First-principles data

Within DFT-PBEsol, FeSi-type chromium monogermanide (-3% biaxial strain parallel to (001)) is found to have a magnetic moment of 0.35 μ_B/atom.
MnFe4Co2Pd (space group I4/mmm) was studied in DFT-HSE06, where its magnetic moment equals 2.47 μ_B/atom.
Ni2Fe2Co2Pd (space group Cm) (R3m order with 0% unlike pairs) was studied in DFT-PBEsol, where its magnetic moment equals 1.44 μ_B/atom.
Co3 Ta1 (space group Pmmn) was studied in r2SCAN+rVV10, where its magnetic moment equals 0.82 μ_B/atom.